formula	space group	system	functional	remark	result	lab value
CHf₂N₂Ti	I4/mmm	(001) surface plane, 20.6 Å slab	DFT (PBE)	-	work function 2.4 eV	-
Li2CuO2	Immm	F substituting for O, 25% F	PBE0	-	calculated energy gap between occupied and unoccupied states 1.089 eV; net magnetic moment of the simulation cell (spin only) 1 μ_B; maximum atom-resolved spin moment 0.355 μ_B	-
Br₅ClCs₂Sn	I4mm	-	PET-OMat-S (machine-learned potential)	-	mean atomic volume 39 Å³ per atom	-
Rb2ClI	P4/mmm	-	PBE+D3(BJ)	doubtful	hole eff. mass (directional harmonic avg.) 0.969 m_0	-
AlGa₄InP₆	R3	-	PBE0	-	calculated widest gap in the density of states around EF 2.816 eV; calculated energy gap between occupied and unoccupied states 2.816 eV	-
C₃Pb₃Si₂	-	V_C⁰ center (site 1 of 3) in a sheet, supercell of 32 atoms	DFT (PBE)	doubtful	work function 4.1 eV	-
ordered GaAs₀.₅Sb₀.₅	R3m	(112̄0) surface plane, 10.4 Å slab	DFT (PBE)	doubtful: it includes the strain energy of another functional's geometry	surface energy 0.4 J/m²	-
TiSnO4	Cmmm	-	DFT (PBEsol)	-	mean electronic dielectric constant ε∞ 5.802; zero-frequency electronic refractive index (directional average) 2.409	-
zinc-blende GaN	F-43m	(110) surface, 4.8 Å film	PET-OMat-S (machine-learned potential)	-	surface energy 1.8 J/m²	-
FeNi₄Pd₂Pt	Pmm2	-0.5% biaxial strain in the (010) plane, {100} in the parent tetragonal cell	DFT (PBEsol)	-	density of states N(E) averaged over approximately EF ± 0.4 eV 1.103 states/eV per atom; degree of spin polarisation around EF -42.50 %; maximum atom-resolved spin moment 2.895 μ_B	-
cubic Na₂O₄W	-	-	DFT (PBEsol)	doubtful: it includes the strain energy of another functional's geometry	formation energy -2.2 eV atom⁻¹	formation enthalpy = -1543.9 kJ/mol
α-cristobalite-like CO₂	-	(001) surface plane, 7.1 Å slab	MACE-MPA-0 (machine-learned potential)	-	surface energy -0.5 J/m²	-
Ge₂PbSi	R3m	(112̄0) surface plane, 6.3 Å slab	DFT (PBE)	-	nearest-neighbor distance averaged over all atoms 2.484 angstrom; distance between the top and bottom atomic planes of the slab 5.251 angstrom; smallest interatomic separation 2.374 angstrom	-
ordered CdS₀.₅Te₀.₅	P3m1	Mn_Cd center (next to 3 S and 1 Te), +3% biaxial strain in the (0001) plane (indexed on the ordered cell), 1 in 18	MACE-MPA-0 (machine-learned potential)	-	ΔE_sub 0.4 eV	-
ClLi	P6₃mc	(101̄0) surface plane, 10.2 Å slab	DFT (PBE)	-	electron affinity χ 1.7 eV	-
Ni₂RuSi₆	Immm	Ruᵢ⁰ center, supercell of 36 atoms	DFT (PBEsol)	-	density of states N(E) averaged over approximately EF ± 0.4 eV 0.233 states/eV per atom	-
ordered Sr₀.₅Ca₀.₅F₂	R3̄m	(112̄0) surface plane, 4.0 Å slab	DFT (PBEsol)	-	ionization potential 7.2 eV	-
AlCo₂Si₂	P3̄m1	(112̄0) surface plane, 7.8 Å slab	DFT (PBE)	doubtful: it includes the strain energy of another functional's geometry	surface energy 1.7 J/m²	-
Ru5Ir	R32	Cu substituting for Ir, 1 in 4	DFT (PBEsol)	-	density of states N(E) averaged over approximately EF ± 0.4 eV 0.857 states/eV per atom	-
ordered K₀.₅Rb₀.₅H	P4/mmm	O_H center, x_O = 25%	HSE06 hybrid DFT	-	calculated widest gap in the density of states around EF 4.420 eV; calculated energy gap between occupied and unoccupied states 0.024 eV; net magnetic moment of the simulation cell (spin only) 1 μ_B; maximum atom-resolved spin moment 0.685 μ_B	-
WC-type ZrS	P-6m2	-	DFT (PBE)	doubtful: differences from other cells or methods may come from unequal k-meshes, smearings or other settings	second-order elastic constant C44 129.4 GPa	-
GeMoSi	Cmcm	(001) surface plane, 4.6 Å slab	DFT (PBE)	-	work function 4.3 eV	-
GaAl2AsSb2	P3m1	-	PET-OMat-S+D3(BJ) (machine-learned potential)	-	second-order elastic constant C44 27.33 GPa; maximum zone-centre vibrational frequency of the computational cell 364.6 cm⁻¹	-
Ga2Al2SiO8	C2/m	-	DFT (PBEsol)	-	length of lattice vector a 12.00 angstrom; b-axis lattice constant 2.894 angstrom; c 9.187 angstrom	-
AlCTaTi	P3̄m1	V_C⁰ center (next to 6 Ta), supercell of 32 atoms	DFT (PBE)	-	density of states N(E) averaged over approximately EF ± 0.4 eV 0.411 states/eV per atom	-
NiAs-type PV	P6₃/mmc	(101̄0) surface plane, 5.3 Å slab	SevenNet-0 (machine-learned potential)	-	surface energy 1.3 J/m²	-
LaPtGe	I41md	(110) surface, 6.0 Å film	DFT (PBE)	-	density of states N(E) averaged over approximately EF ± 0.2 eV 0.686 states/eV per atom	-
GeNiPtSi	P4mm	(110) surface plane, 4.7 Å slab	DFT-LDA	-	work function 4.9 eV	-
BrClP₂Pb₂Sn₂	P2/m	-	DFT (PBE)	-	formation energy -0.4 eV atom⁻¹	-
θ-Al₂O₃	C2/m	V_Al⁰ center (6-fold site), supercell of 30 atoms	DFT (PBEsol)	-	net magnetic moment of the simulation cell (spin only) 3 μ_B; maximum atom-resolved spin moment 0.426 μ_B	-
B₂Zr	-	thin film exposing the (112̄0) face, ≈9-Å-thick layer	DFT (PBE)	-	density of states N(E) averaged over approximately EF ± 0.2 eV 0.425 states/eV per atom	-
orthorhombic Cl₂Pb	-	(010) surface plane, 9.0 Å slab	DFT (PBE)	-	electron affinity χ 3.5 eV	-